DFT results

We ran r²SCAN+D3(BJ) on PtNO2F6 (Cmmm) (external pressure of 8 GPa) and found that its net spin moment is 0.1 μB per atom.

We ran MACE-MPA-0 (machine-learned potential) on CsPbInBr5Cl (P1) (external pressure of 1.5 GPa) and found that its volume is 33 Å³/atom.

We ran GGA-PBEsol on CsCN (Pmmn) (remark: without LO-TO splitting) and found that its maximum zone-center phonon frequency (no LO-TO splitting) is 2107 cm^-1.

When Al3NbMo4 (P4/mmm) (-1% biaxial strain in the (100) plane) is calculated with PET-OMat-S (machine-learned potential), the volume is 16 Å³/atom.

We ran GGA-PBEsol on Sr2AgO2I (R-3m) (with the lattice vectors of Sr2AgO2Br) and found that its strong-absorption onset (α = 10 μm⁻¹) is 3.107 eV, its reflectance at 589 nm is 16.42 %, its n(589 nm) is 2.363, its extinction coefficient κ (λ = 589 nm) is 0.000, its n(193 nm) is 2.351 and its extinction coefficient κ (λ = 193 nm) is 1.096.

We ran r²SCAN+D3(BJ) on C6H5ClN2O2 (Pc) (at 2 GPa) (remark: doubtful: the cell isn't fully relaxed) and found that its theoretical bandgap energy is 1.3 eV.

We ran r2SCAN meta-GGA on IrNi6Ag (P4/mmm) and found that its net spin moment is 0.7 μB per atom.

When Cd2Hg3Te5 (I-4m2) is calculated with r2SCAN meta-GGA, the c44 is 19.63 GPa, the Poisson's ratio from the Hill-averaged bulk and shear moduli is 0.346, the longitudinal sound velocity vl (polycrystalline) is 2.918 km s⁻¹, the polycrystalline transverse sound velocity is 1.414 km s⁻¹ and the Debye temperature from elastic wave velocities is 144.0 K.

We ran GGA-PBEsol on Ba3SrSi2O8 (Amm2) and found that its CBM effective mass is 0.52 m0.

We ran r2SCAN meta-GGA on LaTi2B2 (I4/mmm) and found that its volume is 17 Å³/atom.

We ran PBEsol+DMFT on SrNiO3 (P6_3mc) and found that its long-time d-shell moment in the paramagnet (maximum over sites) is 0.045 μB and its max. d-shell μ_inst is 1.181 μB.

We ran HSE06 hybrid DFT on Sr2ZnBN3 (P4/mmm) and found that its theoretical bandgap energy is 0.0 eV.

We ran PET-OMat-S (machine-learned potential) on MnCoZn2 (I4/mmm) (remark: without LO-TO splitting) and found that its maximum zone-center phonon frequency (no LO-TO splitting) is 254 cm^-1.

When BaLaS2Br (P4/nmm) is calculated with GGA-PBEsol, the E_f is -2.0 eV per atom.

We ran PET-MAD-S 1.6 (machine-learned potential) on Hg3Zn5S7Se (P3m1) (remark: without LO-TO splitting) and found that its maximum zone-center phonon frequency (no LO-TO splitting) is 331 cm^-1.

We ran SevenNet-l3i5 (machine-learned potential) on Nb5MoCo4 (P4/mmm) and found that its E_f is -0.1 eV per atom.